Calculated properties

Within PBEsol, interstitial C at the Σ5 (210)[001] symmetric tilt grain boundary in fcc Cu (one C atom per 0.14 nm² of boundary, pulled along its normal at 0 K with the lateral lattice held, 30-site bicrystal 3.6 Å across at its narrowest with boundaries 12 Å apart) (remark: not checked against measurements; too small to tell from the scatter between runs) is found to have an ideal tensile strength change vs. pristine GB of 7.5 %.